Task: estimate the detailed balance with unit sticking on rev-vdW-DF2 result for Hhfac adsorbed on Al/Cu-terminated η2-CuAl(001) (axes b < c < a) (Hhfac: hexafluoroacetylacetone (enol)) (remark: this method missed its lab check on binding energies).
Answer: base-10 logarithm of the desorption rate constant in s⁻¹ at 200 °C -11.9, base-10 logarithm of the desorption rate constant in s⁻¹ at 300 °C -6.5 and base-10 logarithm of the desorption rate constant in s⁻¹ at 400 °C -2.8

Q: What does detailed balance with unit sticking on rev-vdW-DF2 give for the CH4 adsorbate on Ir(100) (remark: this method missed its lab check on binding energies)?
A: The base-10 logarithm of the desorption rate constant in s⁻¹ at 200 °C is 11.2, the base-10 logarithm of the desorption rate constant in s⁻¹ at 300 °C is 11.3 and the base-10 logarithm of the desorption rate constant in s⁻¹ at 400 °C is 11.3.

Task: estimate the detailed balance with unit sticking on optB88-vdW//rev-vdW-DF2 result for Al(N(CH3)2)2Cp adsorbed on Al-terminated NiAl(100) (remark: the same calculation in rev-vdW-DF2 missed its lab check on binding energies; an adsorbate's ring lies on the surface, and has nearly left its metal).
Answer: base-10 logarithm of the desorption rate constant in s⁻¹ at 200 °C -23.8, base-10 logarithm of the desorption rate constant in s⁻¹ at 300 °C -15.6 and base-10 logarithm of the desorption rate constant in s⁻¹ at 400 °C -9.9

Q: What does detailed balance with unit sticking on optB88-vdW//rev-vdW-DF2 give for SiH3CH3/MoSi2(10-11) (hexagonal phase, Si termination) (remark: the same calculation in rev-vdW-DF2 missed its lab check on binding energies)?
A: The base-10 logarithm of the desorption rate constant in s⁻¹ at 200 °C is 11.0, the base-10 logarithm of the desorption rate constant in s⁻¹ at 300 °C is 11.6 and the base-10 logarithm of the desorption rate constant in s⁻¹ at 400 °C is 11.9.

Q: What does detailed balance with unit sticking on r2SCAN+rVV10//rev-vdW-DF2 give for the CO adsorbate on Rh(100) (remark: the same calculation in rev-vdW-DF2 missed its lab check on binding energies)?
A: The base-10 logarithm of the desorption rate constant in s⁻¹ at 200 °C is -8.4, the base-10 logarithm of the desorption rate constant in s⁻¹ at 300 °C is -4.2 and the base-10 logarithm of the desorption rate constant in s⁻¹ at 400 °C is -1.3.

Q: What does detailed balance with unit sticking on r2SCAN+rVV10//rev-vdW-DF2 give for Al(Me-amd)(C2H5)2 adsorbed on Al/Rh-terminated RhAl(110) (Me-amd: N,N'-dimethylacetamidinate) (remark: the same calculation in rev-vdW-DF2 missed its lab check on binding energies)?
A: The base-10 logarithm of the desorption rate constant in s⁻¹ at 200 °C is -0.4.

Q: What does detailed balance with unit sticking on r2SCAN+rVV10//rev-vdW-DF2 give for SiF2 adsorbed on Pt(111) (remark: the same calculation in rev-vdW-DF2 missed its lab check on binding energies)?
A: The base-10 logarithm of the desorption rate constant in s⁻¹ at 200 °C is -24.3, the base-10 logarithm of the desorption rate constant in s⁻¹ at 300 °C is -17.2 and the base-10 logarithm of the desorption rate constant in s⁻¹ at 400 °C is -12.2.